According to GGA-PBEsol, the (433) twin grain boundary in C11b MoSi2 (remark: not checked against measurements) has a grain boundary energy of 1.787 J/m².
At the r2SCAN meta-GGA level, the Σ35 (513)[11-2] symmetric tilt grain boundary in fluorite CoSi2 (remark: not checked against measurements) shows a grain boundary energy of 1.221 J/m² and an excess volume per area of 0.31 Å.
At the r2SCAN meta-GGA level, the Σ59 (553)[1-10] symmetric tilt grain boundary in fcc Au (remark: this method missed its lab check) shows a grain boundary energy of 0.349 J/m² and an excess volume per area of 0.35 Å.
According to r2SCAN meta-GGA, the Σ33 (118)[1-10] symmetric tilt grain boundary in fcc Cu (remark: this method missed its lab check; may include another fault beside the boundary; a lower structure may exist; may depend on the cell's size) has a grain boundary energy of 0.693 J/m² and an excess volume per area of 0.09 Å.
At the r2SCAN meta-GGA level, the Σ49 (9-14)[11-2] symmetric tilt grain boundary in fcc Rh (remark: this method missed its lab check) shows a grain boundary energy of 1.633 J/m² and an excess volume per area of 0.36 Å.
According to RPBE, the Σ11 (7 7 10)/(1 1 14)[1-10] asymmetric tilt grain boundary in bcc Ta (remark: the same calculation in r2SCAN missed its lab check; a lower structure may exist; may depend on the cell's size) has a grain boundary energy of 1.273 J/m².
At the RPBE level, the Σ75 (7-51)[11-2] symmetric tilt grain boundary in rock-salt TiN (remark: not checked against measurements) shows a grain boundary energy of 2.008 J/m².
According to r2SCAN meta-GGA, the asymmetric 52.2° grain boundary (5 -11 3)/(-5 -9 7) (Σ31) in bcc Mo (remark: not checked against measurements) has a grain boundary energy of 2.04 J/m².
According to RPBE, the Σ29 (423)[11-2] symmetric tilt grain boundary in bcc Nb (remark: the same calculation in r2SCAN missed its lab check) has a grain boundary energy of 1.052 J/m².
At the GGA-PBEsol level, the Σ83(119)[1-10] symmetric tilt grain boundary in fcc aluminum (remark: the same calculation in r2SCAN missed its lab check) shows a grain boundary energy of 0.482 J/m².
According to GGA-PBEsol, the Σ85 (11 7 0)[001] symmetric tilt grain boundary in bcc W (remark: the same calculation in r2SCAN missed its lab check) has a grain boundary energy of 2.588 J/m².
According to r2SCAN meta-GGA, the Σ11 (113)[1-10] symmetric tilt grain boundary in rock-salt HfN (remark: not checked against measurements) has a grain boundary energy of 1.54 J/m² and an excess volume per area of 0.87 Å.